With r²SCAN, we obtain for CrCuP2Se6 (space group C2, no. 5) a largest spin moment on one atom of 3.130 μB.

With LDA+U, we obtain for MgO10P2V2 (space group C2/m, no. 12) (+2% uniaxial deformation along [010]) a largest spin moment on one atom of 1.027 μB.

Calculations on F6LiNiRb2 (space group Fm-3m, no. 225) (↑↓↑↓ spin stacking of (001) planes) with r²SCAN (remark: doubtful: the cells may differ in a second way, such as a distortion that only some of them made, so their differences needn't come from the stated change) yield a largest spin moment on one atom of 0.871 μB.

Calculations on BiCl6Cr (space group C2, no. 5) (at the lattice parameters of BiCrBr6) with DD-RSH-CAM yield a largest spin moment on one atom of 3.046 μB.